Simulation summary

| crystal | symmetry | system | theory | result |
|---|---|---|---|---|
| MgHf2O5 | Pnma, orthorhombic | treated as non-magnetic | r2SCAN | volume 12 Å³/atom |
| ZrNbFe2Co2AlSn(113) slab | P-4m2, tetragonal | - | r2SCAN+rVV10 | surface energy 2.3 J/m2 |